Computed values

| crystal | space group | functional | remark | magnetization M [μB per atom] |
|---|---|---|---|---|
| RbMg3Co2In6 | P6/mmm | r2SCAN meta-GGA | - | 0.00 |
| Hf2OsZn | Fm-3m | r2SCAN meta-GGA | - | 0.00 |
| Li2CdGeS4 | Pmn21 | r2SCAN meta-GGA | - | 0.00 |
| Y2Pd3ZnSi2 | P21 | r2SCAN meta-GGA | - | 0.00 |
| Ti6Pd2Cd | I4/mmm | r2SCAN meta-GGA | - | 0.00 |
| GdMo6S8 | R-3 | r2SCAN meta-GGA | the magnetic order is undecided | 0.00 |
| Ba2H4P2O6(HPO4) | P1 | r2SCAN meta-GGA | - | 0.00 |
| CsPuO4 | Pmmm | r2SCAN meta-GGA | - | 0.00 |
| Fe6ZnInH2 | Fm-3m | r2SCAN meta-GGA | - | 1.49 |
| CuF | F-43m | r²SCAN+rVV10 | - | 0.03 |
| niobium oxynitride (NbON) | Pmmn | r²SCAN+D3 | - | 0.00 |
| LiCa2Si | P63/mmc | r2SCAN meta-GGA | - | 0.00 |
| phospham (PN2H) | P212121 | r2SCAN meta-GGA | - | 0.00 |
| CuBe | Pm-3m | DFT (PBE) | - | 0.00 |
| LiBaSrPt3 | R3m | r²SCAN+rVV10 | - | 0.00 |
| K3Ni6Ge2P4 | Cm | DFT (PBEsol) | - | 0.00 |